Computed values

r2SCAN meta-GGA run on orthorhombic BaPdSe in Cmcm, No. 63 finished: crystallographic density D_x = 6.41 g/cm^3, energy above the lowest-energy combination of other phases = 213 meV per atom, energy of cohesion = 4.27 eV/atom